At the r²SCAN+rVV10 level, the (010) face of CaSr<sub>5</sub>Te<sub>6</sub> (space group #12) (Sr<sub>2</sub>Te<sub>2</sub>-terminated, with SrCaTe<sub>2</sub> beneath) shows a filled surface states above valence top of 0.39 eV and a tensile surface stress averaged over directions of 0.5 N/m.